Simulation summary

wurtzite cadmium sulfide, carriers: electrons; HSE06; minimum eigenvalue of the electron effective mass tensor at the HSE06 level 0.17 m_e; effective mass m* of electrons along the axis of largest mass from the HSE06 hybrid functional 0.18 m_e; electron density-of-states effective mass (HSE06) 0.17 m_e; assured electron DOS mass m_de calculated with the HSE06 hybrid functional 0.17 m_e; electron Fermi-surface complexity factor calculated with the HSE06 hybrid functional 1; assured Fermi surface complexity factor for electrons from HSE06 1